cubic BeAl<sub>3</sub> (space group Pm-3m), (111) surface
functional: PBEsol
surface energy: 1.02 J/m2

hexagonal Sr<sub>2</sub>IrO<sub>4</sub> (space group P-62m)
functional: r2SCAN
density: 7.54 g/cm³
energy above competing phases: 72 meV/atom
cohesive energy: 5.28 eV/atom